First-principles data

At the HSE06 level, a neutral Co-on-Al antisite in rhombohedral Sc2Co3Al (R-3m) (24-atom supercell, referenced to the pure elements) (remark: doubtful: it includes the strain energy of another functional's geometry) shows an energy of formation of -5.89 eV.
At the AM05 level, a neutral P-on-B antisite in LaCo2BP (I4mm) (25-atom cell, from the pure elements) (remark: doubtful: it includes the strain energy of another functional's geometry) shows an energy of formation of -1.41 eV.
According to r2SCAN, the neutral N vacancy (site 4 of 5) in rhombohedral Sc3InGaN5 (R3m) (40-atom supercell, referenced to the pure elements) has an energy of formation of 2.92 eV.
At the HSE06 level, the neutral Al vacancy in hexagonal NbMoAlC (P63mc) (32-atom supercell, referenced to the pure elements) (remark: doubtful: it includes the strain energy of another functional's geometry) shows an energy of formation of 2.78 eV.
According to BEEF-vdW, a neutral native Nb interstitial in trigonal HfNbInC (P-3m1) (32-atom supercell, referenced to the pure elements) (remark: doubtful: it includes the strain energy of another functional's geometry) has an energy of formation of 5.92 eV.
According to r2SCAN, a neutral Ti-on-Nb antisite in Ti3TaNb2Ru6 (P-3m1) (36-atom cell, from the pure elements) has an energy of formation of -1.35 eV.
According to LDA, a neutral Zr-on-Mo antisite in Zr4MoIn3 (P4/mmm) (32-atom cell, from the pure elements) (remark: doubtful: it includes the strain energy of another functional's geometry) has an energy of formation of 0.33 eV.
At the MACE-MPA-0 (machine-learned potential) level, a neutral P-on-Sb antisite in Al6P2As3Sb (P3m1) (48-atom cell, from the pure elements) shows an energy of formation of -1.10 eV.
According to r2SCAN, the neutral Cu vacancy in tetragonal LaCuAuGe2 (I-4m2) (25-atom supercell, referenced to the pure elements) has an energy of formation of 0.50 eV.
According to r2SCAN, the neutral Sb vacancy (8-fold site) in rhombohedral RbMg4Sb3 (R-3m) (32-atom supercell, referenced to the pure elements) has an energy of formation of 3.39 eV.
According to r²SCAN+D4, a neutral Te-on-Zn antisite (site 2 of 3) in Cd4Zn3S5Te2 (R3m) (42-atom cell, from the pure elements) has an energy of formation of 2.85 eV.
According to HSE06, the neutral Ga vacancy (site 2 of 2) in tetragonal ordered In0.4Ga0.6P (I-4m2) (30-atom supercell, referenced to the pure elements) (remark: doubtful: it includes the strain energy of another functional's geometry) has an energy of formation of 5.16 eV.
According to MS1, a neutral Li interstitial in NbSi4C5 (P3m1) (70-atom cell, from the pure elements) (remark: doubtful: it includes the strain energy of another functional's geometry) has an energy of formation of 0.56 eV.
At the PET-OMat-S (machine-learned potential) level, a neutral Hf-on-Ti antisite in rhombohedral Hf2TiTe6 (R-3) (36-atom supercell, referenced to the pure elements) (remark: doubtful: it includes the strain energy of another functional's geometry) shows an energy of formation of -0.38 eV.
According to PBEsol, the neutral Sc vacancy (site 4 of 4) in orthorhombic Sc6CoAg2 (Amm2) (27-atom supercell, referenced to the pure elements) has an energy of formation of 1.78 eV.
According to PET-OMat-S (machine-learned potential), a neutral Bi-on-Sc antisite (next to 2 Bi, 1 Se and 3 Te) in Sc4BiTe2Se (P2/m) (32-atom cell, from the pure elements) (remark: doubtful: this method may have relaxed the cell to another structure than the given one) has an energy of formation of 2.96 eV.
According to MACE-MPA-0 (machine-learned potential), a neutral native La interstitial in tetragonal La4Pt (I4/m) (25-atom supercell, Pt-rich conditions) has an energy of formation of 1.02 eV.
At the r2SCAN level, the neutral Co vacancy in trigonal Co2AlGe2 (P-3m1) (30-atom supercell, referenced to the pure elements) (remark: doubtful: it includes the strain energy of another functional's geometry) shows an energy of formation of 0.61 eV.
At the PBEsol level, a neutral native Pd interstitial in hexagonal La2PdCuGe2 (P-6m2) (24-atom supercell, referenced to the pure elements) shows an energy of formation of 0.36 eV.
According to BEEF-vdW, a neutral native Ag interstitial in orthorhombic Ag11CuSn3Sb (Pmm2) (32-atom supercell, referenced to the pure elements) (remark: doubtful: it includes the strain energy of another functional's geometry) has an energy of formation of 2.37 eV.
According to HSE06, a neutral Ca vacancy in Ca3SbBr3 (Pm-3m) (28-atom cell, from the pure elements) (remark: doubtful: it includes the strain energy of another functional's geometry) has an energy of formation of 4.79 eV.
According to r2SCAN, the neutral S vacancy (next to 3 Zr) in a sheet of ordered Zr0.75Ti0.25S2 (36-atom supercell, referenced to the pure elements) (remark: doubtful: the run may have ended in a false, metastable or unconverged electronic or spin state) has an energy of formation of 3.20 eV.
At the HSE06 level, the neutral Ga vacancy (site 4 of 7) in monoclinic Ga7PAs6 (Cm) (42-atom supercell, referenced to the pure elements) (remark: doubtful: it includes the strain energy of another functional's geometry) shows an energy of formation of 4.38 eV.
According to MACE-MPA-0 (machine-learned potential), the neutral P vacancy (site 2 of 4) in monoclinic MnCoP6 (C2/m) (32-atom supercell, referenced to the pure elements) has an energy of formation of 2.34 eV.